Mg2TeSe (R3m); r²SCAN+rVV10; formation energy per atom: -1.21 eV/atom
(001) ScMgMo surface (P4/nmm); r2SCAN; E$_{vac}$ − E$_F$: 3.22 eV
Sc2Ti3Si4 (Pnma), (120) surface; r2SCAN; E$_{vac}$ − E$_F$: 3.96 eV
PbSiTe$_3$ (P$\bar{3}$1m); r²SCAN+rVV10; first-step O$_2$ uptake by mass: 5.2 %
NaCaFe$_2$Si$_4$O$_{12}$ (P1); r²SCAN+U; magnetization M: 0.00 μB per atom
MgIn$_2$GeN$_4$ (I$\bar{4}$); HSE06; computed E$_g$: 1.98 eV
CaHfGeO$_5$ (C2/c); the RPA on formation and cohesion (on r²SCAN's orbitals); atomisation energy per atom within the random phase approximation (RPA): 6.04 eV/atom; compound formation energy from RPA total energies: -3.04 eV/atom
NaGd$_4$S$_5$ (Immm); r2SCAN; average volume per atom: 22.0 Å3/atom
MgV$_2$O$_5$ (Cmcm); r²SCAN+U; magnetization M: 0.00 μB per atom
Li$_3$FeIn$_2$O$_6$ (C2/m); HSE06; magnetization M: 0.00 μB per atom
(112) Li$_2$AgAsS$_4$ surface (I$\bar{4}$2m); r2SCAN; surface energy σ: 0.40 J m-2
CCl$_2$F$_2$ (Fdd2); the RPA on formation and cohesion (on r²SCAN's orbitals); atomisation energy per atom within the random phase approximation (RPA): 3.21 eV/atom; compound formation energy from RPA total energies: -1.04 eV/atom
MgZnS2 (P-4m2); r²SCAN+rVV10; average volume per atom: 20.9 Å3/atom
ScCdIn$_2$ (P4/mmm); the RPA on formation and cohesion (on r²SCAN's orbitals); compound formation energy from RPA total energies: -0.34 eV/atom; atomisation energy per atom within the random phase approximation (RPA): 2.81 eV/atom
LuSnSbO$_6$ (P312); TASK; computed E$_g$: 4.59 eV
ordered Sc$_2$Te$_{2.5}$Se$_{0.5}$ (C2/m); r2SCAN; compression modulus: 40 GPa